Computed values

Calculations on C16H16Cl2N2O3 (P-1) with r²SCAN + spin-orbit coupling yield a r2SCAN+SOC band gap of 2.82 eV. With r2SCAN meta-GGA, we obtain for hexagonal Ge4 Hf1 Ni6 (P-6m2) a bulk modulus of 181 GPa. Calculations on tetragonal Ga1 Rh4 Zn3 (I4/mmm) with r2SCAN meta-GGA yield an enthalpy of formation of -0.57 eV per atom. Calculations on monoclinic Ba2 Np1 Pd1 S6 (C2/m) with HSE06 hybrid DFT yield a calculated bandgap of 1.18 eV. With r2SCAN meta-GGA, we obtain for rhombohedral Al6 Au8 Pd1 (R-3) a density of states at the Fermi level of 0.30 per eV per atom. With r²SCAN shifted to the HSE06 gap, we obtain for tetragonal Al1 Be1 Ga1 Se4 (I-4) an absorption threshold for vertical transitions at α = 1 μm⁻¹ of 3.38 eV, a calculated absorption onset relative to the band gap of 0.18 eV, an absorption threshold for vertical transitions at α = 10 μm⁻¹ of 3.75 eV, a direct optical absorption coefficient α at λ = 589 nm of 0.00 per μm and a photovoltaic efficiency limit of a 0.5 μm film from direct optical transitions of 1.7 %. Calculations on orthorhombic Al4 Au4 La3 (Immm) with r2SCAN meta-GGA yield an enthalpy of formation of -0.81 eV per atom. With r²SCAN+rVV10, we obtain for monoclinic Bi3 Ca3 Dy1 (Cc) a Dy–Bi nearest-neighbor distance of 3.12 Å and a Ca–Bi nearest-neighbor distance of 3.17 Å. With r2SCAN meta-GGA, we obtain for orthorhombic Ag3 S4 Si1 (Pmn21) an average imaginary part of the interband relative permittivity (800–2500 nm) of 5.7. With r²SCAN shifted to the HSE06 gap, we obtain for monoclinic Zn(HSO4)2 (zinc hydrogen sulfate) (P21/c) a static refractive index n(0) of 1.59, an ε_inf of 2.52, a refractive index at 589 nm of 1.60, a birefringence in the long-wavelength limit of 0.034, a birefringence (λ = 589 nm) of 0.035 and an Abbe coefficient of 82. With r2SCAN meta-GGA, we obtain for orthorhombic Sb1 Ta1 V2 (Ama2) a density of states at the Fermi level of 0.39 per eV per atom. Calculations on tetragonal B2 Ir5 Mn2 Si1 (P4/mbm) with r2SCAN meta-GGA yield an Ir–B nearest-neighbor distance of 2.17 Å, an Ir–Si nearest-neighbor distance of 2.51 Å and a Mn–B nearest-neighbor distance of 2.60 Å. With r2SCAN meta-GGA, we obtain for pyrochlore lead metastannate a Sn 5p PDOS per atom integrated over occupied states of 0.9, a centre of gravity of the occupied Sn 5p states with respect to the Fermi energy of -3.48 eV, an O 2p PDOS per atom integrated over occupied states of 5.0 and a centre of gravity of the occupied O 2p states with respect to the Fermi energy of -1.90 eV. With r2SCAN meta-GGA, we obtain for orthorhombic Co3 Hf2 Si5 (Cmc21) a worst-axis resistivity scaling figure of merit ρ_0 × λ of 115 ×10⁻¹⁶ Ω m². With r2SCAN meta-GGA, we obtain for hexagonal Ir1 La3 Mg3 Pd2 (P-62m) an imaginary part of the dielectric constant due to interband transitions at 0.5 eV of 79, an imaginary part of the dielectric constant due to interband transitions at 0.75 eV of 51, an imaginary part of the dielectric constant due to interband transitions at 1 eV of 45, an imaginary part of the dielectric constant due to interband transitions at 1.25 eV of 27, an imaginary part of the dielectric constant due to interband transitions at 1.5 eV of 20 and an imaginary part of the dielectric constant due to interband transitions at 2 eV of 12. Calculations on Zr3NiIrAuZn3 (P-6) with r2SCAN meta-GGA yield a DOS at E_F with SOC of 0.54 per eV per atom. With r²SCAN+rVV10, we obtain for orthorhombic C4H4Br2O2 (Pbca) an average Bader charge of C of 0.50 e, an average Bader charge of H of 0.13 e, an average Bader charge of O of -1.16 e and an average Bader charge of Br of -0.11 e. With r2SCAN meta-GGA, we obtain for rhombohedral Co6 La1 Y1 (R3m) a magnetisation μ_0M of 0.77 T and a spin polarization at E_F of -48 %. With r2SCAN meta-GGA, we obtain for η-Mo4Ni2C a Bader volume averaged over Mo sites of 13.9 Å3, a Bader volume averaged over Ni sites of 11.9 Å3 and a Bader volume averaged over C sites of 9.4 Å3. Calculations on tetragonal Al1 Ba1 Sn1 Zn2 (I4mm) with r2SCAN meta-GGA yield an average Bader charge of Ba of 1.21 e, an average Bader charge of Zn of -0.42 e, an average Bader charge of Al of 0.52 e and an average Bader charge of Sn of -0.90 e. Calculations on hexagonal Ba7 Cl2 H12 (P-6) with r2SCAN meta-GGA yield a bulk modulus of 33 GPa. With r2SCAN meta-GGA, we obtain for cubic Fe7 Ge6 Sc4 (Im-3m) a Bader volume averaged over Sc sites of 10.5 Å3, a Bader volume averaged over Fe sites of 13.9 Å3 and a Bader volume averaged over Ge sites of 18.7 Å3. With r2SCAN meta-GGA, we obtain for Sc4P2SeS (I-4m2) a Sc 3d partial density of states at the Fermi level per eV per Sc atom of 0.63, a P 3p partial density of states at the Fermi level per eV per P atom of 0.066, a Se 4p partial density of states at the Fermi level per eV per Se atom of 0.059 and a S 3p partial density of states at the Fermi level per eV per S atom of 0.053. Calculations on crednerite (CuMnO2) with r²SCAN+U yield a ΔE to next VB (same spin) of 0.19 eV.